## gaseous GaMe3(NH3)⁺, doublet, cation of: amminetrimethylgallium
ωB97X-D3(BJ) results
max Hirshfeld ρ_spin on one CH₃ ligand: 0.76
Hirshfeld spin population of the ammine ligand: 0.01

## isolated neutral Cl–Se atom pair, lowest electronic state found, relative to the separated-atom limit
scalar-relativistic Hartree-Fock results
remark: not checked against measurements
E_int at R = 1.1 Å: 71.00 eV
E_int at R = 1.2 Å: 45.62 eV
E_int at R = 1.3 Å: 28.56 eV
E_int at R = 1.4 Å: 17.31 eV
E_int at R = 1.5 Å: 9.993 eV
E_int at R = 1.6 Å: 5.314 eV

## gas-phase C₂H₄⁺ formation via e⁻ + ZnCl₂(C₂H₄) → ZnCl₂ + C₂H₄⁺ + 2e⁻
ωB97M-V//ωB97X-D3(BJ) results
remark: not checked against measurements
thermodynamic threshold (T = 0 K): 10.56 eV

## gas-phase reaction TiMe4 + NH3 → TiMe3(NH2) + CH4
PBE0-D3(BJ) results
magnitude of the imaginary vibrational frequency at the first-order saddle point: 1359 cm^-1
length of the N-H bond being cleaved at the first-order saddle point: 1.301 Å
length of the Ti-C bond being cleaved at the first-order saddle point: 2.363 Å
forming C-H bond length in the transition state: 1.410 Å
forming Ti-N bond length in the transition state: 2.081 Å

## second transition state in the aqueous cleavage of the Ge-Ge bond of Ge(OH)3-GeH3 (a cluster model of germanium) by F⁻, 3 further explicit waters, etchant at 1 mol/L, associative path; at this point: Ge-Ge breaks
ωB97M-V/SMD//B3LYP-D4 results
Wiberg bond index (WBI) for the Ge-Ge bond to the departing group: 0.13
IAO partial charge of the central Ge: 1.78 e
IAO partial charge of the leaving germanium atom: -0.34 e

## the gas-phase silylation Rh(hfac)(CO)2 + Si2H6 → Rh(SiH3)(CO)2 + SiH3OC(CF3)(CHC(CF3)(O)), hfac: hexafluoroacetylacetonate
ωB97X-D3(BJ) results
S(TS) − ΣS(isolated starting reactants) at 298 K and 1 bar for step 1 of 2 on the singlet path: -168.1 J/(mol K)
zero-point vibrational energy (ZPVE) of the transition state relative to the separated reactants for singlet step 1 of 2: 4.1 kJ/mol

## gaseous ZrMeCl2, name: dichloro(methyl)zirconium
r2SCAN-D4//ωB97X-D3(BJ) results
remark: not checked against measurements; a ground state's spin is unsure
adiabatic electron affinity (AEA): 1.01 eV
VDE of the anion: 1.07 eV

## otherwise H-covered 4H-SiC(0001), reaction H2(g) + Cl* → H* + HCl(g) (exchange with a surface group; the two bonds swap partners) at a surface Si atom, a neighbouring Si bears H, 0.98 nm² cell
rev-vdW-DF2//r2SCAN+rVV10 results
remark: not checked against measurements
E_ads of the unreacted molecule (negative = bound): -0.04 eV
reaction energy ΔE, separated reactants → separated products: 0.97 eV
reaction energy from separated reactants to adsorbed products, before desorption: 0.85 eV
desorption energy of the volatile product: 0.12 eV

## Ti3SiC2 (space group P63/mmc), interstitial Cu
r2SCAN results
partial charge on copper from Bader analysis: -1.08 e
Cu site moment, m(Cu): 0.0 μB
relaxation volume: 9.6 Å³
d_min(Cu-Si): 2.20 Å
d_min(Cu-Ti): 2.69 Å

## the aqueous cleavage of the Sn-O bond of Sn(OH)3-OSn(OH)3 (a cluster model of SnO2) by HF with H3O⁺, 3 further explicit waters, etchant at 1 mol/L, its parts already together, a path on which the metal first binds the new group
ωB97M-V/C-PCM//B3LYP-D4 results
remark: this method missed its lab check; the change with temperature is unreliable; the metal has fewer neighbors than in many solids, so may react far more easily than its film; the metal may hold too few waters; ωB97M-V's barriers on metals are below measured ones; forms with a further bridge, which can be much lower, were left out
log10 of the Eyring rate constant per bond (s⁻¹) at 80 °C and 1 M preassociated etchant: 6.0

## Ge(100)-(2×1), with one H on each dimer atom
PBEsol ΔSCF on r2SCAN+rVV10 geometries results
remark: a 3p hole stands in for the 3d one
Ge 3d5/2 core-level binding energy of an interior atom about 4 Å below the surface (relative to vacuum, calibrated against one experimental peak): 33.70 eV

## alpha-quartz silica, iron at the silicon position (Fe_Si), charge 0, spin 2, about C2 symmetry, nucleus: Si with 4 O at 1.60 to 1.62 Å, 3.2 Å from the atom with the most spin, mean of 2 alike
HSE06 results
remark: the isotropic part lacks core polarization
²⁹Si a_iso: -8.51 MHz
anisotropic ²⁹Si hyperfine constant b (A∥ = a + 2b): -0.99 MHz

## gas-phase DEA channel ZrF₃(NH₂) + e⁻ → ZrF₃ + NH₂⁻
B2GP-PLYP-D3(BJ)//ωB97X-D3(BJ) results
remark: not checked against measurements
thermodynamic threshold (T = 0 K): 3.71 eV

## a single Ru adatom on Cu(100) with In in a quarter of its top layer
r2SCAN+rVV10 results
remark: the adatom is metastable, as it's lower once it enters or rearranges the surface; the added element's arrangement is assumed
d(ad–Cu), shortest, most stable site: 2.41 Å
z_ad − z_top(clean) at the lowest-energy site: 1.22 Å
net atomic charge from Bader analysis at the most stable site: -0.08 e
unsigned Hirshfeld spin moment of the adatom in its ground-state adsorption site: 2.19 μB

## polar orthorhombic Hf₀.₅Zr₀.₅O₂ (space group 29) with cation-site Ca at 3.12% and compensating O vacancies on 1.56% of the O sublattice, +2% biaxially strained (001) film, disorder represented by a single Zr₁₆Hf₁₅CaO₆₃ SQS, concerted polarization flip, polar and spacer layers exchanging roles
LDA results
remark: not checked against measurements
polarization switching barrier: 23.4 meV per formula unit
energy difference between the reversed and initial states at fixed dopant positions: 12.3 meV per formula unit
half of the polarisation reversal 2P_s along the c-axis: 46.6 μC/cm²

## Pbcn ZrO₂ (110) slab in vacuum (4 cation layers), orientation given for a 5.0 × 5.6 × 5.2 Å bulk cell, each surface carrying 3 adsorbed H₂O per 39 Å²
one-shot HSE06 on r2SCAN+rVV10 orbitals and geometries results
remark: this method missed its lab check; the Pbcn crystal isn't quite a minimum; it may have no barrier to the lower form; some molecules are loosely bound and turn easily; sensitive to the arrangement of H; only metastable; the k-mesh can miss a band edge
ionisation potential from the bulk valence band maximum averaged over the two faces: 8.08 eV

## the gas-phase dissociative ionization e⁻ + ReOF → ReO + F⁺ + 2 e⁻
r2SCAN-D4//ωB97X-D3(BJ) results
remark: not checked against measurements; a ground state's spin is unsure; lacks the spin-orbit correction
thermodynamic threshold (T = 0 K): 23.65 eV

## amorphous indium gallium zinc oxide with an atomic ratio of In:Ga:Zn = 1:4:1, O atom (bonded to 2 Ga and 1 Zn; 2.82 Å from the defect) at interstitial H (charge +1; as a hydroxyl; nearest metals Ga at 2.3 Å, Zn at 2.5 Å, Ga at 2.5 Å, Ga at 2.5 Å and Zn at 2.8 Å)
r2SCAN results
remark: such values missed their lab check; a learned potential made the glass
¹⁷O NMR quadrupolar coupling parameter C_Q: 4.47 MHz
electric field gradient asymmetry parameter: 0.76

## ordered Hf₀.₅Zr₀.₅O₂ (space group Cmmm, #65), carbon at the zirconium position (C_Zr)
HSE06 results
remark: the carriers may be the host's own; a charge may not be stable; the host's gap may be too narrow
transition level (+4/0) above E_v: 0.96 eV
transition level (+4/0) below E_c: 4.35 eV

## dissociative electron ionisation of an isolated RuCl₂Br molecule giving neutral RuClBr, Cl⁺ and 2 outgoing electrons
r2SCAN-D4//ωB97X-D3(BJ) results
remark: not checked against measurements
thermodynamic threshold (T = 0 K): 15.90 eV

## isolated Ru adatom on Co(0001) with 25% Pt in the top layer
RPBE results
remark: the added element's arrangement is assumed
d(ad–Co), shortest, most stable site: 2.38 Å
z_ad − z_top(clean) at the lowest-energy site: 1.60 Å
net atomic charge from Bader analysis at the most stable site: 0.01 e
unsigned Hirshfeld spin moment of the adatom in its ground-state adsorption site: 2.10 μB

## one Cl atom replacing one O atom in amorphous In-Ga-Zn oxide (In:Ga:Zn atomic ratio 2:2:1), charge +1, as a chloride ion, with Cl bonded to In at 2.45 Å, In at 2.51 Å, In at 2.55 Å
r2SCAN results
remark: a learned potential made the glass
highest harmonic wavenumber of the defect with the host atoms frozen: 332 cm^-1
atoms-in-molecules (AIM) charge on that chlorine atom: -0.64 e

## aluminum (space group Fm-3m, #225), Si replacing Al at the peak of the γ-surface path for a 1/6[11-2] displacement on (111)
r2SCAN results
nearest-neighbour distance of Si at the site closest to the fault plane: 2.768 Å
nearest-neighbor distance of Si far from the fault: 2.803 Å
relaxation volume Ω_rel in the bulk-like region distant from the fault: -2.4 Å³

## hydroxylated bixbyite In2O3(111), with 3.4 bridging OH per nm², etch step HF(g) → F (on 1 In) + H (on 1 O) (HF splitting its H-F bond, starting over In and O), 1.78 nm² cell
r2SCAN+rVV10 results
remark: charges from the smooth valence density
total Bader charge of the gas-derived atoms in the adsorbed product state: -0.12 e

## bare RuAl(110), surface Ru atom (bonded to 6 Al and 4 Ru, and to O of the adsorbate; level with the adsorbate-free surface's top heavy atom) beside reacted SiMe3(OMe) (split into C3H9OSi (on Al and Ru) and CH3 (on Al and Ru)), coverage 1.00 per nm²
RPBE ΔSCF on r2SCAN+rVV10 geometries results
remark: its lab check passed, but had no case like this; its calibration, in a metal, may not carry over; other products may be lower
E_B(Ru 3d5/2) (E_F = 0, calibrated to one experimental line): 278.65 eV

## gaseous CClI, name: chloroiodomethylene
ωB97X-D3(BJ) results
harmonic wave number ν̃ of vibration 1 of 3 in order of increasing energy: 235 cm^-1
harmonic wave number ν̃ of vibration 2 of 3 in order of increasing energy: 582 cm^-1
harmonic wave number ν̃ of vibration 3 of 3 in order of increasing energy: 813 cm^-1

## hydrolytic cleavage of the silicon–carbon bond of the low-k organosilicate model compound Si(CH₃)₂(OH)-CH₃ by H₃O⁺ in aqueous acid, dissociative route in 1 M etchant with 3 extra explicit solvent waters
DLPNO-CCSD(T)/CBS//B3LYP-D4 plus ωB97M-V/SMD solvation results
remark: this method missed its lab check; probably too high, as the hydronium must stay beside the bond
Gibbs energy of activation at 25 °C taken as the largest increase from the reactants or any preceding minimum: 169.7 kJ/mol
log10 of the Eyring rate constant per bond (s⁻¹) at 25 °C and 1 M etchant: -16.9

## single Co adatom on the Co/Ru(0001) surface alloy with 25% Co in the top layer
RPBE results
remark: the same calculation in r2SCAN+rVV10 missed its lab check on metal adatoms; the added element's arrangement is assumed
atomic adsorption energy with respect to the isolated atom (negative means binding): -3.569 eV

## bare (010) surface plane of NiSi (Pnma indexing, shortest cell edge along b), tricarbonyl(trimethylenemethane)ruthenium adsorbed, slab cell with a surface area of 1.13 nm²
optB88-vdW//r2SCAN+rVV10 results
remark: not checked against measurements; a lower, reacted state exists; the adsorbed molecule has a nearly broken bond; the slab has a lower form
non-dissociative adsorption energy (negative if bound): -1.59 eV

## Sn_i in amorphous TaC, relaxation started from the biggest holes in the network, averaged over sites
r2SCAN results
remark: not checked against measurements; a learned potential made the glass; the glass settled further at some sites
solution energy with respect to elemental bulk Sn: 1.49 eV

## wurtzite ZnO, stress-free, lowest unconstrained path found for polarization reversal in 48 formula units
PBEsol results
remark: not checked against measurements
polarization switching barrier: 59.8 meV per formula unit

## amorphous InGaZnO4 of low density (5.24 g/cm³), O atom (neighbours Ga at 1.84 Å (which has 4 O), Ga at 1.89 Å (3 O), Zn at 1.99 Å (4 O); 2.87 Å from the defect) at an O vacancy (charge +1; the missing O was bonded to 2 Ga and 1 Zn; nearest metals Ga at 1.7 Å, Ga at 1.8 Å, Zn at 3.3 Å, Ga at 3.9 Å and In at 3.9 Å)
HSE06 on r2SCAN geometries results
remark: not checked against measurements; a learned potential made the glass; this form is never the stable one in HSE06
¹⁷O isotropic hyperfine coupling constant: -75.5 MHz
smallest-magnitude principal value of the ¹⁷O hyperfine tensor: -67.1 MHz
intermediate-magnitude ¹⁷O A-tensor principal component: -67.4 MHz
principal ¹⁷O HFCC (largest in magnitude): -91.9 MHz